Simulation summary

When alpha-ScHO₂ is calculated with GGA-PBE, the formation energy per atom is -2.6 eV/atom. In experiments on ScHO2 (orthorhombic), the formation enthalpy is -1093.3 kJ/mol (298 K). When B2 NiMn (Pm-3m) is calculated with revPBE, the magnetic moment per atom is 2.2 μB per atom. When monoclinic PbGeSi₆C₆Sn₂ (Pm) is calculated with r²SCAN, the formation energy per atom is 0.3 eV/atom. We ran WC on tetragonal Ti₂Ag (001) (I4/mmm) (6.0-Å-thick slab) and found that its WF is 3.5 eV. When CaPb3I8 (P-3m1) is calculated with r2SCAN+rVV10 (remark: doubtful), the hole effective mass m_h* harmonically averaged over directions is 0.887 m₀. We ran GGA-PBEsol on Cl replacing S in cubic hafnium oxysulfide (P2₁3) (sublattice concentration 1/8) and found that its substitutional energy is 1.1 eV. We ran PET-OMat-S (machine-learned potential) on a neutral Si vacancy (next to 4 Si) in Si7C (P-43m) (32-atom cell, Si-rich) and found that its formation energy is 2.0 eV. We ran GGA-PBE on orthorhombic Al₃As₂P (Cmc2₁) and found that its mass density is 3.209 g/cm^3, its mean nearest-neighbor separation is 2.417 Å, its cell parameter a is 11.97 Å, its cell length b is 6.909 Å, its unit-cell parameter c is 6.552 Å and its average nearest-neighbor distance around P (CN = 4) is 2.392 Å. When a thin film exposing the (101̄0) face of LiAg (roughly 8 Å in thickness, outermost Li sites occupied by Au) is calculated with GGA-PBE, the WF is 4.5 eV. We ran GGA-PBEsol on orthorhombic Ga₂AlNAs₂ (Imm2) and found that its average volume per atom is 18 Å³ per atom. We ran optB88-vdW on neutral antisite P on the Cu sublattice in monoclinic copper diphosphide (P2₁/c) (supercell of 24 atoms) and found that its calculated energy of the lowest unoccupied state relative to the highest occupied state is 0.000 eV. We ran MACE-MPA-0 (machine-learned potential) on trigonal Cs₂CoNiCl₆ (P3̄m1) and found that its Hill shear modulus is 7.03 GPa, its modulus of elasticity (Hill average) is 18.33 GPa, its highest zone-center phonon frequency of the computed cell is 254.1 cm-1 and its excess enthalpy over a mechanical mixture of P63/mmc CsNiCl₃ and P63/mmc CsCoCl₃ is 4.212 meV per atom.